Calculations on NiRuF5 [C2/c, #15] with r²SCAN+U yield an effective mass of electrons in the [101] direction of 2.7 m₀ and an effective mass of electrons in the [10−1] direction of 32 m₀. Calculations on Rb3Mn2PaO8 [C2] with r²SCAN+U yield a m_e* at 2° from [10−1] of 8.7 m₀, an electron m* (∥ b) of 13 m₀ and a m_e* at 17° from [101] of 16 m₀.